Calculated properties

According to r²SCAN, SrSnTeO6 (space group P312, trigonal) has a crystal density of 5.43 g/cm³, a ΔE vs. competing phases of -28 meV atom⁻¹ and a cohesive energy of 4.67 eV/atom.
According to r2SCAN+rVV10, NaErTe2 (space group R-3m, rhombohedral) has a crystal density of 6.07 g/cm³ and a ΔE vs. competing phases of -109 meV atom⁻¹.
According to LDA, Ca2La3N4 (space group C2/m, monoclinic) has a crystal density of 5.42 g/cm³, a ΔE vs. competing phases of 26 meV atom⁻¹ and a DOS at the Fermi level of 0.35 per eV per atom.
According to r²SCAN, RuPt3 (space group P4/nmm, tetragonal) has a crystal density of 19.20 g/cm³, a ΔE vs. competing phases of 2 meV atom⁻¹, a cohesive energy of 5.85 eV/atom and a DOS at the Fermi level of 1.33 per eV per atom.
At the r²SCAN level, MgZn3Te4 (space group I-42m, tetragonal) shows a crystal density of 5.08 g/cm³, a ΔE vs. competing phases of 13 meV atom⁻¹ and a cohesive energy of 2.58 eV/atom.
At the r²SCAN level, CaAgAs2 (space group Pnma, orthorhombic) shows a crystal density of 5.64 g/cm³, a ΔE vs. competing phases of 96 meV atom⁻¹, a cohesive energy of 3.25 eV/atom and a DOS at the Fermi level of 0.56 per eV per atom.
According to r²SCAN, layered α-lithium aluminium oxide has a crystal density of 3.42 g/cm³, a ΔE vs. competing phases of -82 meV atom⁻¹ and a cohesive energy of 5.68 eV/atom. When it is measured, the density is 3.4 g/cm³ (α, theoretical density).
According to r²SCAN, CuGaTeS (space group I212121) has a crystal density of 5.35 g/cm³ and a cohesive energy of 3.45 eV/atom.
At the r²SCAN level, Ba3TaO6 (space group C2/m, monoclinic) shows a crystal density of 6.54 g/cm³, a ΔE vs. competing phases of 104 meV atom⁻¹, a cohesive energy of 6.03 eV/atom and a DOS at the Fermi level of 0.47 per eV per atom.
At the r²SCAN level, ZrWO4 (space group P2/c, monoclinic) shows a crystal density of 7.80 g/cm³, a ΔE vs. competing phases of 213 meV atom⁻¹ and a cohesive energy of 6.88 eV/atom.
At the r²SCAN level, Y3Ge5 (space group Fdd2) shows a crystal density of 6.08 g/cm³, a ΔE vs. competing phases of 0 meV atom⁻¹, a cohesive energy of 4.75 eV/atom and a DOS at the Fermi level of 0.353 per eV per atom.
According to r²SCAN, Nd4SbTe3 (space group I4/mmm, tetragonal) has a crystal density of 6.94 g/cm³, a ΔE vs. competing phases of 2 meV atom⁻¹ and a DOS at the Fermi level of 0.48 per eV per atom.
According to r2SCAN+rVV10, BaB4S7 (space group Pmn21) has a crystal density of 3.40 g/cm³, a ΔE vs. competing phases of -17 meV atom⁻¹ and a cohesive energy of 4.98 eV/atom.
At the r2SCAN+rVV10 level, ZnIn2SnP4 (space group I-42m, tetragonal) shows a crystal density of 4.67 g/cm³, a ΔE vs. competing phases of 8 meV atom⁻¹ and a cohesive energy of 3.38 eV/atom.
According to r2SCAN+rVV10, LiClO4 (lithium perchlorate) (space group Cmcm, orthorhombic) has a crystal density of 2.68 g/cm³, a ΔE vs. competing phases of 64 meV atom⁻¹ and a cohesive energy of 3.05 eV/atom. Measurements on LiClO4 (orthorhombic, Pnma) find a density of 2.428 g/cm³.
According to r²SCAN, SrMg2P2 (space group P-3m1, trigonal) has a crystal density of 2.83 g/cm³ and a ΔE vs. competing phases of -126 meV atom⁻¹.
At the r2SCAN+rVV10 level, BeZnSn2As4 (space group I-42m) shows a crystal density of 5.41 g/cm³, a ΔE vs. competing phases of 3 meV atom⁻¹ and a cohesive energy of 3.34 eV/atom.
According to r²SCAN, Zr2AgCd (space group P4mm, tetragonal) has a crystal density of 7.93 g/cm³, a ΔE vs. competing phases of 12 meV atom⁻¹, a cohesive energy of 3.95 eV/atom and a DOS at the Fermi level of 0.54 per eV per atom.
At the r2SCAN+rVV10 level, NaTlS3 (space group Cm, monoclinic) shows a crystal density of 4.26 g/cm³ and a cohesive energy of 3.05 eV/atom.
According to r2SCAN+rVV10, Cu2CdSnTe2S2 (space group Fmm2, orthorhombic) has a crystal density of 5.61 g/cm³, a ΔE vs. competing phases of 58 meV atom⁻¹ and a cohesive energy of 3.37 eV/atom.
According to r2SCAN+U, CrP2O6 (space group C2/c) has a crystal density of 3.24 g/cm³ and a ΔE vs. competing phases of 79 meV atom⁻¹.
According to r²SCAN, YRh4Ge2 (space group Pnma, orthorhombic) has a crystal density of 9.86 g/cm³, a ΔE vs. competing phases of -10 meV atom⁻¹, a cohesive energy of 5.60 eV/atom and a DOS at the Fermi level of 0.37 per eV per atom.
According to r²SCAN, IrGa2Si2 (space group C2/m, monoclinic) has a crystal density of 8.13 g/cm³, a ΔE vs. competing phases of 115 meV atom⁻¹, a cohesive energy of 4.67 eV/atom and a DOS at the Fermi level of 0.19 per eV per atom.
According to r²SCAN, GaGeO2 (space group R3m, rhombohedral) has a crystal density of 5.92 g/cm³, a ΔE vs. competing phases of 182 meV atom⁻¹, a cohesive energy of 4.56 eV/atom and a DOS at the Fermi level of 0.10 per eV per atom.
At the r²SCAN level, monazite-type strontium chromate(VI) shows a crystal density of 3.94 g/cm³, a ΔE vs. competing phases of -164 meV atom⁻¹ and a cohesive energy of 5.33 eV/atom. Experimentally, it has a density of 3.895 g/cm³ (monoclinic, 288 K).
According to r²SCAN, Sr6PdAu2 (space group Pnnm, orthorhombic) has a crystal density of 4.61 g/cm³, a ΔE vs. competing phases of 16 meV atom⁻¹, a cohesive energy of 2.94 eV/atom and a DOS at the Fermi level of 0.38 per eV per atom.
At the r2SCAN+rVV10 level, CsTaS3 (space group P63mc, hexagonal) shows a crystal density of 4.95 g/cm³, a ΔE vs. competing phases of 13 meV atom⁻¹ and a cohesive energy of 5.03 eV/atom.
According to r2SCAN+U, Ca2CoTaO6 (space group P21/m) (no spin) has a crystal density of 6.20 g/cm³.
According to r²SCAN, CaCd2As2 (space group P-3m1, trigonal) has a crystal density of 5.69 g/cm³, a ΔE vs. competing phases of -86 meV atom⁻¹ and a cohesive energy of 2.74 eV/atom. Measurements on CaCd2As2 (P-3m1) find a density of 5.74 g/cm³ (CaAl2Si2 type, X-ray density, X-ray diffraction).
According to r²SCAN, ZnSb2O4 (space group P42/mbc) has a crystal density of 5.68 g/cm³, a ΔE vs. competing phases of -8 meV atom⁻¹ and a cohesive energy of 4.04 eV/atom.
According to r²SCAN, Zn3MoN4 (space group Pmn21) has a crystal density of 5.97 g/cm³, a ΔE vs. competing phases of -128 meV atom⁻¹ and a cohesive energy of 4.01 eV/atom.
According to r²SCAN, ScTi (space group P-6m2) has a crystal density of 3.69 g/cm³, a ΔE vs. competing phases of 122 meV atom⁻¹, a cohesive energy of 4.23 eV/atom and a DOS at the Fermi level of 1.13 per eV per atom.